MgCd2Se3 in Imm2, #44, neutral Se monovacancy by HSE06 hybrid DFT => ΔM_tot per vacancy 0.00 μB
Zr3GeO8 in I-42m, #121, neutral O monovacancy by r²SCANh => ΔM_tot per vacancy 0.00 μB